{"formula": "Ta5Mo4Pt", "sg": "P4/mmm, tetragonal", "case": "(101)-oriented surface, 9.5 Å film", "xc": "HISS", "calculated band-gap energy [eV]": 0.00}
{"formula": "TaNiAl2", "sg": "P4/mmm, tetragonal", "case": "(110)-oriented surface, 8.0 Å film", "xc": "HSE03+SOC", "calculated band-gap energy [eV]": 0.00}
{"formula": "MgSnN2", "case": "(100) surface slab, about 9 Å thick ({10-10} on the underlying hexagonal axes)", "xc": "PBEsol", "calculated band-gap energy [eV]": 0.32}
{"formula": "PtTe5", "sg": "P2/m, monoclinic", "case": "(100)-oriented surface, 5.1 Å film", "xc": "r2SCAN", "calculated band-gap energy [eV]": 0.00}
{"formula": "CsBiSTe", "sg": "R3m, rhombohedral", "xc": "HSE06", "calculated band-gap energy [eV]": 1.87}
{"formula": "BaAl2Ti2O8", "sg": "P-3, trigonal", "case": "(10-11)-oriented surface, 12.3 Å film", "xc": "HSE06", "calculated band-gap energy [eV]": 5.78}
{"formula": "In3AlAsSb3", "sg": "Cm", "xc": "N12", "calculated band-gap energy [eV]": 0.00}
{"formula": "InGa3N2As2", "sg": "P3m1", "xc": "HSE06", "calculated band-gap energy [eV]": 0.00}